Si: the Si(001) surface with 1 Cl, 1 P, 1 Si and 2 H added, structure a4ad20
functional: PBEsol
energy from the start: -2.83 eV